an interstitial O atom close to the interface of amorphous Al₂O₃ with single-layer MoS₂ (0.2 Å into the monolayer MoS2 from interface 1, bonded to 1 S at charge 0, bonded to 1 Al + 1 S at charge -2) was studied in HSE06+D3(BJ) (remark: one site in one model), where its net spin moment (charge state -2) equals 0.00 μB, its length of the O atom's shortest bond, to S (charge state -2) equals 1.534 Å and its intrinsic atomic orbital (IAO) charge of the O atom (charge state -2) equals -0.83 e. Within HSE06 ΔSCF on r2SCAN+rVV10 geometries, a Si atom (bonded to 3 H and N, and to N of the surface) of intact adsorbed SiH3(NMe2) on clean (10-10)-oriented AlN surface (coverage 1.08 per nm²) (remark: not checked against measurements; at best metastable, as a reacted form is lower) is found to have a core-level Si 2p3/2 binding-energy shift (relative to Si bonded to 3 H and N in gaseous SiH3(NMe2)) of -0.52 eV. A Ga atom (bonded to 4 O; 3.94 Å from the defect) at an O vacancy (charge +2; the missing O was bonded to 3 In; nearest metals In at 2.3 Å, In at 2.6 Å, Ga at 2.9 Å, In at 3.3 Å and Ga at 3.4 Å) in amorphous indium gallium oxide with an atomic In:Ga ratio of 2:1 was studied in LAK on r2SCAN geometries (remark: such values missed their lab check; a learned potential made the glass), where its quadrupole coupling C_Q of ⁷¹Ga equals -17.3 MHz. the aqueous cleavage of the Si-O bond of Si(OSi(OH)3)F2-OSi(OH)3 (a cluster model of SiO2) by HF2⁻ (3 further explicit waters, etchant at 1 mol/L, associative path) was studied in ωB97M-V/C-PCM//B3LYP-D4 (remark: this method missed its lab check), where its Gibbs energy of the reactant complex relative to the separated reactants (25 °C) equals -7.8 kJ/mol, its Gibbs energy of the first transition state relative to the separated reactants (Si-F forms, 25 °C) equals 23.0 kJ/mol, its Gibbs energy of the first intermediate relative to the separated reactants (adduct, 25 °C) equals -7.1 kJ/mol, its Gibbs energy of the second transition state relative to the separated reactants (Si-F forms and H transfer, 25 °C) equals 17.1 kJ/mol, its Gibbs energy of the second intermediate relative to the separated reactants (adduct, 25 °C) equals -1.3 kJ/mol and its Gibbs energy of the third intermediate relative to the separated reactants (adduct, 25 °C) equals -14.1 kJ/mol.